compound; symmetry; system; method; remark; isotropic part of the ²⁹Si hyperfine tensor [MHz]; silicon-29 dipolar hyperfine coupling constant (A∥ − A_iso)/2 [MHz]
3C-silicon carbide; F-43m, cubic; Si-site Pt, 3C polytype, charge -1, spin 3/2, about Td symmetry, nucleus: Si with 4 C at 1.85 to 1.90 Å, 3.1 Å from the atom with the most spin, mean of 12 alike; r2SCAN on HSE06 geometries; the isotropic part lacks core polarization; 0.06; -0.20